Calculated properties

ScRu2Al (1 0 1) surface (P4/mmm) | r²SCAN | vacuum work function: 3.99 eV
Sc2BC2 (1 1 0) surface (I4/mmm) | r²SCAN | vacuum work function: 3.22 eV
YPd2In (10-11) surface (P63/mmc) | r²SCAN | vacuum work function: 3.25 eV
SrRhBi2 (1 7 0) surface (Cmcm) | r2SCAN+rVV10 | vacuum work function: 3.11 eV
LaPdSi2 (1 1 0) surface (Cmcm) | r²SCAN | vacuum work function: 2.85 eV
Sr2Au3Bi (Fmmm), (102) surface | r²SCAN | vacuum work function: 3.59 eV
pyrite-type platinum dibismuthide (1 0 0) surface | r²SCAN | vacuum work function: 4.27 eV
Mg2MnPd6 (0 0 1) surface (Pnma) | r²SCAN | vacuum work function: 4.13 eV
LaPdCd2 (Cmcm), (130) surface | r2SCAN+rVV10 | vacuum work function: 3.66 eV
MoCr3 (1 3 1) surface (Cmcm), no spin | LDA | vacuum work function: 4.17 eV
Y4C5 (1 1 0) surface (Pbam) | r²SCAN | vacuum work function: 3.55 eV
trigonal Cr5S6 (2-1-14) surface | r²SCAN | vacuum work function: 4.58 eV